Computed values

Calculations on a C atom (bonded to 2 C and N) of intact adsorbed aniline on clean monoclinic HfO₂(001) surface (at a coverage of 0.95/nm²) with HSE06 ΔSCF on r2SCAN+rVV10 geometries (remark: not checked against measurements; the surface is metastable, as it has a lower form) yield a core-level C 1s binding-energy shift (relative to C bonded to N and 2 C in gaseous aniline) of 0.17 eV. Calculations on an O atom (bonded to 2 Ga and 1 Zn at 1.83 to 1.97 Å) in amorphous InGaZnO4 of low density (5.24 g/cm³) (defect-free, quenched sample 2) with LAK on r2SCAN geometries (remark: such values missed their lab check; a learned potential made the glass) yield a quadrupole coupling C_Q of ¹⁷O of 5.30 MHz. With ωB97M-V//ωB97X-D3(BJ), we obtain for gas-phase ligand exchange between WF₆ and SiH(CH₃)₃ to form WHF₅ and SiF(CH₃)₃ a Eckart tunneling factor at the highest transition state (100 °C) of 1, a Eckart tunneling factor at the highest transition state (200 °C) of 1, a Eckart tunneling factor at the highest transition state (300 °C) of 1 and a Eckart tunneling factor at the highest transition state (400 °C) of 1. With RPBE on r2SCAN+rVV10 geometries, we obtain for an IrAl(001)/BaTiO₃(001)/IrAl(001) capacitor (P4mm film, Ir-terminated electrodes) under short-circuit boundary conditions (TiO₂-terminated film of 17 cation planes, IrAl electrodes (CsCl structure) coherently strained to the film, sharp interfaces, monodomain) (remark: the same calculation in HSE06 missed its lab check; the electrode is strained by up to 6.2%; carriers spilled into the film in r2SCAN+rVV10, so barriers and fields reflect a pinned band edge, not the interface) an electron barrier (interface that the polarization points away from) of 0.20 eV, an electron barrier (interface that the polarization points toward) of -0.26 eV, a hole barrier (interface that the polarization points away from) of 1.70 eV and a hole barrier (interface that the polarization points toward) of 2.15 eV. With RPBE, we obtain for a single Ru adatom on Ta(110) with Zr in a quarter of its top layer (remark: not checked against measurements; the added element's arrangement is assumed) a hopping diffusion barrier in the easiest direction of 1.278 eV. With HSE06 on r2SCAN geometries, we obtain for an O atom (bonded to 3 Ga; 2.40 Å from the defect) at an O vacancy holding one H (charge +1; as H on metal; the missing O was bonded to 2 In and 1 Ga; nearest metals Ga at 1.8 Å, In at 2.1 Å, In at 2.2 Å, Ga at 3.1 Å and Ga at 3.2 Å) in a-InGaZnO (In:Ga:Zn = 1:3:2) (remark: such values missed their lab check; a learned potential made the glass) a quadrupole coupling C_Q of ¹⁷O of 4.29 MHz. With scalar-relativistic r2SCAN, we obtain for an isolated neutral Kr–Te atom pair (putative electronic ground state) a highest occupied orbital energy (1.3 Å apart) of -4.28 eV, a highest occupied orbital energy (1.4 Å apart) of -4.35 eV, a highest occupied orbital energy (1.5 Å apart) of -4.43 eV, a highest occupied orbital energy (1.6 Å apart) of -4.52 eV, a highest occupied orbital energy (1.8 Å apart) of -4.71 eV and a highest occupied orbital energy (2 Å apart) of -4.88 eV. Calculations on thermal ALD of Ni2Si on Ni-terminated δ-Ni2Si(100) (axes b < a < c) from Ni(iPr-dad)2, then SiHCl3, then H2 (doses: 10 Pa for 2 s then 100 Pa for 10 s then 100 Pa for 10 s, with 5 s purges, iPr-dad: 1,4-diisopropyl-1,4-diazabutadiene) with a mean-field microkinetic model on RPBE//rev-vdW-DF2 (worse than guessing on published processes) (remark: this model missed its lab check; growth from the precursor alone may be false; the model has no sink for the precursor's carbon, so any that stays limits growth; some by-products' volatility is assumed; etching; that may be false, as this functional puts deposition too far uphill; the amount may depend on the film's assumed reach; etching may be this functional's error) yield a net Ni growth per cycle (400 °C) of -10 atoms/nm² and a net Si growth per cycle (400 °C) of -5.0 atoms/nm². With r2SCAN+rVV10, we obtain for the reaction Mo(acac)2* → Mo(acac)2(g) at the added Mo atom (originally bonded to 4 Mo) on Mo(110) slab with an adatom (A = 1.75 nm² per surface cell) (remark: not checked against measurements; a state may be metastable) a desorption energy of the etch product of 7.76 eV. With rev-vdW-DF2, we obtain for the bond-breaking step CH₃CHCH₂* → CH₂CHCH₂* + hydrogen adatom on rhodium (111) with a preadsorbed CO density of 9.9 nm⁻² (lateral cell area: 1.01 nm²) (remark: this method missed its lab check on clean surfaces' barriers) an activation barrier from the adsorbed reactant of 0.30 eV, a reverse activation barrier from the separately adsorbed products of 0.49 eV and an energy of the transition state less that on the clean surface, both relative to the gas of 0.79 eV. Calculations on gaseous Co(MeCp)(CO)2⁺ (cation of: dicarbonyl(methylcyclopentadienyl)cobalt) with ωB97M-V//ωB97X-D3(BJ) yield a ground-state spin multiplicity of 2. With PBEsol + Boltzmann transport with a constant mean free path, we obtain for CaGa (space group Cmcm) (r2SCAN-relaxed structure, a < c < b) (remark: not checked against measurements; the lattice has imaginary phonons at 295 K in one or more functionals) a transverse orbital magnetoresistance Δρ/ρ (averaged over three axes, with field times mean free path at 100 T nm) of 1.0 %, a transverse orbital magnetoresistance Δρ/ρ (averaged over three axes, with field times mean free path at 1000 T nm) of 28 %, a longitudinal orbital magnetoresistance Δρ/ρ (averaged over three axes, with field times mean free path at 100 T nm) of 0.29 % and a longitudinal orbital magnetoresistance Δρ/ρ (averaged over three axes, with field times mean free path at 1000 T nm) of 5.9 %. With r2SCAN, we obtain for vanadium (V, which isn't a vacancy) on Al's site in α-Al2O3 (space group R-3c) (charge +2, atom: O with 1 V at 1.77 Å and 3 Al at 1.93 to 2.13 Å, 1.8 Å from the defect) a Bader charge of O (ground state) of -1.30 e and a change in the Bader charge of O (from the perfect crystal) of 0.37 e. With PBEsol, we obtain for wurtzite GaN with Er on 4.17% of the cation sites (stress-free, one quasi-random Ga46Er2N48 cell) (remark: not checked against measurements) an electromechanical coupling kt² of 2.0 %. With r2SCAN on HSE06 geometries, we obtain for the (Hᵢ + V_O) complex in hafnon (HfSiO₄) (charge 0, spin 1/2, about Cs symmetry, nucleus: Hf with 7 O at 2.10 to 2.31 Å and 1 H at 2.33 Å, 3.66 Å from the atom with the most spin) (remark: hardly checked against measurements for such a metal; this charge is never the stable one; the orbital term is left out, and may be large; the isotropic part lacks core polarization) an isotropic ¹⁷⁷Hf hyperfine coupling a of 76.8 MHz and an axial ¹⁷⁷Hf hyperfine coupling b (A∥ = a + 2b) of 8.02 MHz. Calculations on the Si₂H₆* + I* -> SiH₃SiH₂* + HI* step on the Si-terminated tetragonal MoSi₂(112) slab with rev-vdW-DF2 yield a Si-H distance in the transition state (breaking bond) of 1.81 Å, a H-I distance in the transition state (forming bond) of 2.02 Å, a magnitude of the transition state's imaginary frequency (rigid slab) of 565 cm-1, a net Bader charge on the adsorbate in the transition state of -0.27 e and a zero-point correction to the forward barrier of -0.10 eV. Calculations on N₂H₄ adsorbed on the Ir(111) surface precovered with 7.8 × 10^14 NH/cm² (lateral cell area: 1.03 nm²) with rev-vdW-DF2 (remark: the layer rearranges into a higher form than its reference, and a lower one may exist) yield a net Bader charge on the adsorbate of 0.15 e, a work function change on adsorption of 0.04 eV and a highest harmonic wavenumber of the adsorbate of 3385 cm-1. Calculations on a freestanding 1.48-nm-thick (110)-oriented thin film of RuAl (space group Pm3̄m) (thickness of 7 atomic planes) with r2SCAN (remark: not checked against measurements; magnetic here, unlike the bulk, perhaps spuriously) yield an excess energy over the bulk crystal (0 K) of 0.273 eV/atom and an excess energy per nominal surface area (0 K) of 2.44 J/m². Calculations on the Fe_Mg defect in B1 MgO (net charge: +1, unpaired electrons: 5, free-carrier scattering omitted) with HSE06 (partly with r2SCAN force constants) + T-matrix and Boltzmann transport (remark: the same calculation in r2SCAN missed its lab check on dopants that give free carriers; the defect's scattering is probably a little low; leaves out scattering by the defect's spin or reorientation) yield a lattice thermal conductivity at 300 K (1e17 defects/cm³) of 54.9 W/(m K), a lattice thermal conductivity at 300 K (1e18 defects/cm³) of 54.7 W/(m K), a lattice thermal conductivity at 300 K (1e19 defects/cm³) of 53.7 W/(m K), a lattice thermal conductivity at 300 K (1e20 defects/cm³) of 46.8 W/(m K) and a lattice thermal conductivity at 300 K (1e21 defects/cm³) of 28.5 W/(m K). Calculations on a short-circuited NiSi₂(111)/GaN(0001)/NiSi₂(111) capacitor with a wurtzite film and Si-terminated electrodes (ferroelectric thickness 8 cation layers, mismatch strain applied to fluorite-phase NiSi₂, abrupt junctions, one domain) with r2SCAN+rVV10 (remark: not checked against measurements; carriers spilled into the film in r2SCAN+rVV10, so barriers and fields reflect a pinned band edge, not the interface) yield an out-of-plane zero-field polarization of the structure in the film's middle (counted from the layered hexagonal structure) of 136.5 μC/cm² and an electric displacement field in the film's middle of 139.8 μC/cm². Calculations on the band of the twist of GeH2 bonded to two Si (mixed with the wag of GeH2 bonded to two Si; one mode per cell) at the reacting site before the step Cl* + H* → HCl(g) (with one atom from each of two neighbouring top atoms that aren't dimerised (GeH-Cl and GeH-H); each site atom also has an outer H) on Si(001)-2×1 with adsorbed H on all spectator sites (A_cell = 2.4 nm²) with r2SCAN+rVV10 yield a share of the named motion in the band of 78 %. With LDA, we obtain for α-PbO₂-structured TiO₂ with 2 Y_Ti and 1 W_Ti substitutions in 8 formula units (lowest-energy configuration found, zero stress) (remark: the same calculation in r2SCAN+rVV10 missed its lab check; the α-PbO2-type cell is partly reconstructed; these methods wrongly put other TiO2 phases below rutile; the α-PbO2-type cell's phonons weren't tested) an energy relative to the rutile phase of -250.8 meV per formula unit. Calculations on a Ga atom (bonded to 4 O; 2.99 Å from the defect) at an O vacancy holding one H (charge +1; as H on metal; the missing O was bonded to 1 In, 2 Ga and 1 Zn; nearest metals Zn at 1.9 Å, In at 2.0 Å, Ga at 2.4 Å, Ga at 2.9 Å and Ga at 3.2 Å) in amorphous In-Ga-Zn oxide (In:Ga:Zn = 1:2:1) with HSE06 on r2SCAN geometries (remark: such values missed their lab check; a learned potential made the glass; includes a lasting rearrangement of the glass) yield a quadrupole coupling C_Q of ⁷¹Ga of 13.2 MHz. Calculations on rutile-type TiO₂ ((110) film clamped to the lattice of IrO2, space group Cmm2, the ideal rutile cell's axes a ≤ b, single domain at 0 K and fixed strain) with r2SCAN+rVV10 with PBEsol's Born charges and ε∞ (remark: this method missed its lab check; the cell is polar, so this may be a frozen ferroelectric's response; undoped rutile TiO2 comes out much too soft) yield a permittivity between fields of ±1 MV/cm (normal to the film) of 94.2, a polarization induced by 1 MV/cm (normal to the film) of 8.25 μC/cm² and an energy density stored at 1 MV/cm (normal to the film) of 4.07 J/cm³.